Within r2SCAN, Ni2LaP2 in I4/mmm, No. 139 ((001) biaxial strain, ε = +1%) is found to have an out-of-plane strain ε⊥ for the (001) orientation of -1.330 %.
Ga2InBPN3 in Cm, No. 8 was studied in HISS, where its calculated bandgap equals 1.30 eV.
Co4Rh5Ir in Cmmm, No. 65 was studied in r2SCAN (remark: not the ground state; doubtful), where its B0 equals 220 GPa.
Within HSE06, ZnCuIr2 in C2/m, No. 12 is found to have a volume of 13.5 Å^3/atom.
GaPt2Al in I4/mmm, No. 139 was studied in r2SCAN, where its product of resistivity and electron mean free path in the ab plane equals 7.922 10⁻¹⁶ Ω m² and its out-of-plane (c-axis) ρλ product equals 7.930 10⁻¹⁶ Ω m².
Within LDA, Zn5S3Te2 in C2 (+1.5% uniaxial strain along [010]) is found to have a calculated bandgap of 1.18 eV.
Within SCAN, HfBaP2 in R-3m, No. 166 is found to have a density of electronic states g(E) within roughly 0.2 eV on either side of the Fermi level of 0.130 states/eV per atom.
AlZnTa2 in Amm2, No. 38 ((001) biaxial strain, ε = +2%) was studied in PBEsol, where its density of electronic states g(E) within roughly 0.2 eV on either side of the Fermi level equals 0.480 states/eV per atom, its avg. Fermi velocity vF equals 3.839 10⁵ m/s, its energy relative to the unstrained structure equals 13.10 meV/atom and its average in-plane stress (tensile positive) equals 6.414 GPa.